Computed values

(101)-oriented TiO2/GeO2 superlattice in the rutile structure, 3/1 cation-layer period, stress-free, P21/c symmetry, axes of the parent rutile cell
functional: PBEsol on r2SCAN+rVV10 geometries
remark: not checked against measurements
mean Ti Born charge Z* parallel to a: 5.84 e
mean Born charge of titanium in the b direction: 6.01 e
average Born effective charge of Ti along the c axis: 6.79 e
mean Ge Born charge Z* parallel to a: 4.60 e
mean Born charge of germanium in the b direction: 4.49 e
average Born effective charge of Ge along the c axis: 5.85 e

perovskite-phase CaTiO3 with Pb occupying 4 of the Ca sites in 8 formula units, 1 SQS cell, unstressed, sp. gr. P42mc, apc ≤ bpc ≤ cpc
functional: PBEsol on r2SCAN+rVV10 geometries
remark: not checked against measurements; functionals give different forms of the perovskite cell; one mode may be slightly unstable
mean Ti Born charge Z* parallel to a: 6.17 e
mean Born charge of titanium in the b direction: 6.17 e
average Born effective charge of Ti along the c axis: 4.71 e
mean O Born charge Z* parallel to a: -3.06 e
mean Born charge of oxygen in the b direction: -3.06 e
average Born effective charge of O along the c axis: -2.62 e